CoSi2 (Fm-3m), fluorite lattice, stretched by the same strain in all directions in the (110) plane, thickness free to change by r²SCAN -> volume change (at 0.8% biaxial strain) 0.9 %, volume change (at 2% biaxial strain) 2.1 %, volume change (at 4% biaxial strain) 3.6 %
GaCl(NH2)2⁺ → Ga(NH2)2⁺ + Cl (gas phase) by ωB97M-V//ωB97X-D3(BJ) (remark: not checked against measurements) -> dissociation energy at 0 K 1.83 eV
dried amorphous SiO2, with strained, exposed Si and 1.4 free OH per nm², band of the O-H stretch of OH bonded to Si (one mode per cell) at the reacting site before the step O-H* + SiMe3(NMe2) → O-SiMe3* + HNMe2, 1.5 nm² cell by rev-vdW-DF2 (remark: one small patch, and a learned potential made the glass) -> mean length of the stretching bonds 0.970 Å
O-transfer step from adsorbed OC(O)CFO to the Cu(111) surface, OC(O)CFO* → CFC(O)O* + O* by RPBE//rev-vdW-DF2 (remark: not checked against measurements) -> reaction energy (each species adsorbed separately) 2.39 eV
La7Os4C9 (C2/m), r2SCAN-relaxed structure, b < c < a by r2SCAN + Boltzmann transport with a constant mean free path (remark: not checked against measurements) -> transverse orbital magnetoresistance Δρ/ρ (averaged over three axes, with field times mean free path at 100 T nm) 2.0 %, transverse orbital magnetoresistance Δρ/ρ (averaged over three axes, with field times mean free path at 1000 T nm) 48 %, longitudinal orbital magnetoresistance Δρ/ρ (averaged over three axes, with field times mean free path at 100 T nm) 1.0 %, longitudinal orbital magnetoresistance Δρ/ρ (averaged over three axes, with field times mean free path at 1000 T nm) 31 %
La/F co-substituted tetragonal HfO2 of space group P42/nmc, with La on 3.12% of cation sites and F on 1.56% of anion sites, σ = 0, single SQS configuration, Hf31LaO63F by LDA (remark: not checked against measurements) -> shortest edge of the pseudocubic cell 5.038 Å, middle edge of the pseudocubic cell 5.038 Å, longest edge of the pseudocubic cell 5.120 Å
bare (110) face of RuAl, surface Ru atom (bonded to 6 Al and 4 Ru, and to Si of the adsorbate; 0.1 Å above the adsorbate-free surface's top heavy atom; one of 2 alike) beside intact adsorbed SiF2, adsorbed at a surface density of 1.00 × 10¹⁴ per cm² by PBEsol ΔSCF on r2SCAN+rVV10 geometries (remark: its lab check passed, but had no case like this) -> core-level Ru 3d5/2 binding-energy shift (relative to the substrate's own line) 0.04 eV
Zr2Si (I4/mcm), 0.2 at.% Si-rich by PBEsol + dilute-defect thermodynamics (remark: the same calculation in r2SCAN missed its lab check on diffusion in compounds) -> effective activation energy at 300 °C of diffusion by the Si vacancy, formation plus migration (along c) 5.68 eV, effective activation energy at 300 °C of diffusion by the Zr vacancy, formation plus migration (along c) 4.71 eV, effective activation energy at 300 °C of diffusion by the Zr antisite-vacancy pair, formation plus migration (along c) 11.20 eV, effective activation energy at 300 °C of diffusion by the divacancy, formation plus migration (along c) 7.37 eV, effective activation energy at 300 °C of diffusion by the Si interstitial, formation plus migration (along c) 2.71 eV, effective activation energy at 300 °C of diffusion by the Zr interstitial, formation plus migration (along c) 7.21 eV
unsupported w-AlN(10-10) film (P6_3mc, 4 cation layers), no adsorbates by r2SCAN+rVV10 (remark: not checked against measurements; the k-mesh can miss a band edge) -> ionisation energy (mean of both faces) 5.84 eV, electron affinity (mean of both faces) 2.73 eV, calculated band gap (counting any surface states) 3.1 eV
bare monoclinic ZrO2(-111), etch step *Zr + *OH + HBr(g) → *Zr-Br + H2O(g) (HBr turning OH into H2O; once the site has reacted with 1 HBr), 1.33 nm² cell by transition-state theory on ωB97M-V//r2SCAN+rVV10 (remark: not checked against measurements) -> log10 of the rate of crossing the barrier in s⁻¹ (from the gas at 1 Torr, per free site, 600 °C) 4.2, log10 of the rate constant of crossing the barrier in s⁻¹ (from the adsorbed state, 25 °C) 9.9, log10 of the rate constant of crossing the barrier in s⁻¹ (from the adsorbed state, 250 °C) 10.8, log10 of the rate constant of crossing the barrier in s⁻¹ (from the adsorbed state, 600 °C) 11.3
peroxide center from intrinsic hole trapping (q = +2) in amorphous indium-gallium-zinc oxide with a metal atom ratio of 1:1:2 by HSE06 (relaxed in HSE06) (remark: a learned potential made the glass; not checked against measurements, and a related check on crystals missed) -> standard deviation over sites at the top of the valence band of the effective correlation energy U 0.44 eV
MoCl5 adsorbed on the β-Si3N4(0001) surface bearing 6.0 F and 6.0 NH groups per nm², not dissociated, surface concentration 0.67E14 cm-2 by ωB97M-V//r2SCAN+rVV10 (remark: not checked against measurements) -> adsorption energy (negative if bound) -0.72 eV